1. Ba2GeTe2Se2 (space group P21/m), interstitial H: r2SCAN+rVV10 with HSE06 band edges (remark: further charges may be stable) transition level above valence band (+1/-1) 0.82 eV, transition level below conduction band (+1/-1) 0.73 eV
2. RbScO2 (0001) surface (space group R-3m, no. 166), terminated by half a plane of Rb over O, from the bulk band edges: HSE06 hybrid DFT (remark: The ionisation energy lies outside the usual range, so it may be wrong) electron affinity -3.13 eV
3. As2Te2Se (space group R-3m, no. 166), Te vacancy (V(Te)): DD-RSH-CAM (remark: further charges may be stable) transition level above valence band (+2/0) 0.58 eV, transition level below conduction band (+2/0) 0.07 eV
4. alpha-Al2O3 (space group R-3c), Si on Al's site next to interstitial H: HSE06 hybrid DFT (remark: Si_Al–H_i(-2) has rearranged away from the named sites; shallow levels aren't counted) lowest stable charge -2 e